{"compound": "pair of neutral P and V atoms in vacuum", "system": "lowest electronic state found, classical scattering, repulsive part of the potential, P projectile on a stationary V target, lab-frame energy", "method": "scalar-relativistic r2SCAN", "remark": "not checked against measurements", "nuclear stopping cross-section S_n(E) at E = 161 eV [eV Å²]": 233, "nuclear stopping cross-section S_n(E) at E = 482 eV [eV Å²]": 421, "nuclear stopping cross-section S_n(E) at E = 1608 eV [eV Å²]": 648, "nuclear stopping cross-section S_n(E) at E = 4824 eV [eV Å²]": 866}
{"compound": "pair of neutral S and Ba atoms in vacuum", "system": "lowest electronic state found, classical scattering, repulsive part of the potential, S projectile on a stationary Ba target, lab-frame energy", "method": "scalar-relativistic r2SCAN", "remark": "not checked against measurements", "nuclear stopping cross-section S_n(E) at E = 123 eV [eV Å²]": 180, "nuclear stopping cross-section S_n(E) at E = 370 eV [eV Å²]": 320, "nuclear stopping cross-section S_n(E) at E = 1233 eV [eV Å²]": 519, "nuclear stopping cross-section S_n(E) at E = 3700 eV [eV Å²]": 746}
{"compound": "pair of neutral B and Cr atoms in vacuum", "system": "lowest electronic state found, classical scattering, repulsive part of the potential, B projectile on a stationary Cr target, lab-frame energy", "method": "scalar-relativistic r2SCAN", "remark": "not checked against measurements", "nuclear stopping cross-section S_n(E) at E = 121 eV [eV Å²]": 61.2, "nuclear stopping cross-section S_n(E) at E = 362 eV [eV Å²]": 103, "nuclear stopping cross-section S_n(E) at E = 1208 eV [eV Å²]": 147, "nuclear stopping cross-section S_n(E) at E = 3624 eV [eV Å²]": 174}
{"compound": "an isolated pair of neutral Nb and In atoms", "system": "lowest electronic state found, classical scattering by the repulsive part of the potential, In striking Nb at rest, by laboratory energy", "method": "scalar-relativistic r2SCAN", "remark": "not checked against measurements", "nuclear stopping cross-section S_n(E) at E = 224 eV [eV Å²]": 581, "nuclear stopping cross-section S_n(E) at E = 671 eV [eV Å²]": 1090, "nuclear stopping cross-section S_n(E) at E = 2236 eV [eV Å²]": 2040, "nuclear stopping cross-section S_n(E) at E = 6708 eV [eV Å²]": 3300}
{"compound": "an isolated pair of neutral H and Rb atoms", "system": "lowest electronic state found, classical scattering by the repulsive part of the potential, H striking Rb at rest, by laboratory energy", "method": "scalar-relativistic r2SCAN", "remark": "not checked against measurements", "nuclear stopping cross-section S_n(E) at E = 101 eV [eV Å²]": 2.53, "nuclear stopping cross-section S_n(E) at E = 304 eV [eV Å²]": 3.20, "nuclear stopping cross-section S_n(E) at E = 1012 eV [eV Å²]": 3.52, "nuclear stopping cross-section S_n(E) at E = 3035 eV [eV Å²]": 3.35}
{"compound": "pair of neutral Ti and Bi atoms in vacuum", "system": "lowest electronic state found, classical scattering, repulsive part of the potential, Bi projectile on a stationary Ti target, lab-frame energy", "method": "scalar-relativistic r2SCAN", "remark": "not checked against measurements", "nuclear stopping cross-section S_n(E) at E = 537 eV [eV Å²]": 824, "nuclear stopping cross-section S_n(E) at E = 1610 eV [eV Å²]": 1510, "nuclear stopping cross-section S_n(E) at E = 5366 eV [eV Å²]": 2690, "nuclear stopping cross-section S_n(E) at E = 16098 eV [eV Å²]": 4280}
{"compound": "an isolated pair of neutral N and Sr atoms", "system": "lowest electronic state found, classical scattering by the repulsive part of the potential, N striking Sr at rest, by laboratory energy", "method": "scalar-relativistic r2SCAN", "remark": "not checked against measurements", "nuclear stopping cross-section S_n(E) at E = 116 eV [eV Å²]": 70.9, "nuclear stopping cross-section S_n(E) at E = 348 eV [eV Å²]": 127, "nuclear stopping cross-section S_n(E) at E = 1160 eV [eV Å²]": 197, "nuclear stopping cross-section S_n(E) at E = 3480 eV [eV Å²]": 258}
{"compound": "pair of neutral Ar and Ni atoms in vacuum", "system": "lowest electronic state found, classical scattering, repulsive part of the potential, Ni projectile on a stationary Ar target, lab-frame energy", "method": "scalar-relativistic r2SCAN", "remark": "not checked against measurements", "nuclear stopping cross-section S_n(E) at E = 247 eV [eV Å²]": 357, "nuclear stopping cross-section S_n(E) at E = 741 eV [eV Å²]": 643, "nuclear stopping cross-section S_n(E) at E = 2469 eV [eV Å²]": 1150, "nuclear stopping cross-section S_n(E) at E = 7408 eV [eV Å²]": 1660}
{"compound": "pair of neutral I and Tl atoms in vacuum", "system": "lowest electronic state found, classical scattering, repulsive part of the potential, Tl projectile on a stationary I target, lab-frame energy", "method": "scalar-relativistic r2SCAN", "remark": "not checked against measurements", "nuclear stopping cross-section S_n(E) at E = 261 eV [eV Å²]": 752, "nuclear stopping cross-section S_n(E) at E = 783 eV [eV Å²]": 1480, "nuclear stopping cross-section S_n(E) at E = 2611 eV [eV Å²]": 2890, "nuclear stopping cross-section S_n(E) at E = 7832 eV [eV Å²]": 4830}
{"compound": "an isolated pair of neutral Hg atoms", "system": "lowest electronic state found, classical scattering by the repulsive part of the potential, Hg striking Hg at rest, by laboratory energy", "method": "scalar-relativistic r2SCAN", "remark": "not checked against measurements", "nuclear stopping cross-section S_n(E) at E = 200 eV [eV Å²]": 629, "nuclear stopping cross-section S_n(E) at E = 600 eV [eV Å²]": 1240, "nuclear stopping cross-section S_n(E) at E = 2000 eV [eV Å²]": 2420, "nuclear stopping cross-section S_n(E) at E = 6000 eV [eV Å²]": 4190}
{"compound": "pair of neutral F and S atoms in vacuum", "system": "lowest electronic state found, classical scattering, repulsive part of the potential, F projectile on a stationary S target, lab-frame energy", "method": "scalar-relativistic r2SCAN", "remark": "not checked against measurements", "nuclear stopping cross-section S_n(E) at E = 159 eV [eV Å²]": 152, "nuclear stopping cross-section S_n(E) at E = 478 eV [eV Å²]": 275, "nuclear stopping cross-section S_n(E) at E = 1593 eV [eV Å²]": 391, "nuclear stopping cross-section S_n(E) at E = 4778 eV [eV Å²]": 468}
{"compound": "pair of neutral Cr and Ta atoms in vacuum", "system": "lowest electronic state found, classical scattering, repulsive part of the potential, Ta projectile on a stationary Cr target, lab-frame energy", "method": "scalar-relativistic r2SCAN", "remark": "not checked against measurements", "nuclear stopping cross-section S_n(E) at E = 448 eV [eV Å²]": 589, "nuclear stopping cross-section S_n(E) at E = 1344 eV [eV Å²]": 1180, "nuclear stopping cross-section S_n(E) at E = 4480 eV [eV Å²]": 2320, "nuclear stopping cross-section S_n(E) at E = 13440 eV [eV Å²]": 3810}